Calculated properties

Formula	Symmetry	System	Functional	Result
RhAgP2O8	C2/m	+3% biaxial strain in the (001) plane, other dimensions held	r2SCAN meta-GGA	mean nearest-neighbor separation 1.622 Å; shortest O nearest-neighbour distance 1.504 Å; maximum first-shell O–neighbour separation r_max 1.574 Å
Pt2Ag3NiIr	Cm	at the lattice parameters of IrNiCu2Ag3	r2SCAN meta-GGA	mean nearest-neighbor separation 2.598 Å; average distance from the Pt site to its first coordination shell 2.695 Å
ordered Nb3As0.75P0.25	Fm-3	at the lattice parameters of V12As3P	r2SCAN meta-GGA	mean nearest-neighbor separation 2.404 Å; mean distance between the niobium site and the 14 closest atoms 2.722 Å
TlKO	C2/m	under uniaxial strain of +1.6% in the [100] direction, other dimensions fixed	HSE06 hybrid DFT	mean nearest-neighbor separation 2.454 Å; shortest O nearest-neighbour distance 2.334 Å; maximum first-shell O–neighbour separation r_max 2.761 Å
ZnHgMgTe3	Imm2	[010], [001] shear strain component = +5.4%	HSE06 hybrid DFT	mean nearest-neighbor separation 2.729 Å; shortest Mg nearest-neighbour distance 2.759 Å; maximum first-shell Mg–neighbour separation r_max 2.807 Å
WC-type NbN	-	[11-20], [1-100] shear strain component = +4.5%	r2SCAN meta-GGA	mean nearest-neighbor separation 2.211 Å; shortest N nearest-neighbour distance 2.211 Å; maximum first-shell N–neighbour separation r_max 2.252 Å
Au3Ba2YO6	P4/mmm	at the lattice parameters of YBa2Cu3O6	r2SCAN meta-GGA	mean nearest-neighbor separation 2.113 Å; average distance from the Au site to its first coordination shell 1.944 Å
RbLiCuAs	P21/m	+3% biaxial strain in the (001) plane, other dimensions held	HSE06 hybrid DFT	mean nearest-neighbor separation 2.692 Å; shortest Rb nearest-neighbour distance 3.414 Å; maximum first-shell Rb–neighbour separation r_max 4.402 Å
Ca2Sr2Sb2Se	I4/mmm	at the lattice parameters of Sr2Ca2Sb2S	HSE06 hybrid DFT	mean nearest-neighbor separation 2.924 Å; mean distance between the selenium site and the 4 closest atoms 2.595 Å
InFeO4	I41md	at the lattice parameters of FeAlO4	r2SCAN meta-GGA	mean nearest-neighbor separation 1.761 Å; mean distance between the indium site and the 6 closest atoms 1.969 Å
CaCO3	Pmmn	at the lattice parameters of SrCO3	HSE06 hybrid DFT	mean nearest-neighbor separation 1.515 Å; mean distance between the calcium site and the 16 closest atoms 2.931 Å
Ni2TaZrGe4	P4mm	[001], [100] shear strain component = +2.4%	r2SCAN meta-GGA	mean nearest-neighbor separation 2.518 Å; shortest Ge nearest-neighbour distance 2.340 Å; maximum first-shell Ge–neighbour separation r_max 2.898 Å
BaYLiTe3	P21/m	on the lattice of BaYLiSe3	HSE06 hybrid DFT	mean nearest-neighbor separation 2.829 Å; average distance from the Te site to its first coordination shell 2.793 Å
Rh2Nb	Fd-3m	at the lattice parameters of NbCo2	r2SCAN meta-GGA	mean nearest-neighbor separation 2.495 Å; mean distance between the rhodium site and the 6 closest atoms 2.360 Å
Pb2Zn5S5Se2	R3m	on the lattice of Cd2Zn5S5Se2	r2SCAN meta-GGA	mean nearest-neighbor separation 2.359 Å; mean distance between the lead site and the 4 closest atoms 2.737 Å
KH2PO3Se	Cm	[100], [010] shear strain component = +1.2%	r2SCAN meta-GGA	mean nearest-neighbor separation 1.522 Å; shortest P nearest-neighbour distance 1.527 Å; maximum first-shell P–neighbour separation r_max 1.582 Å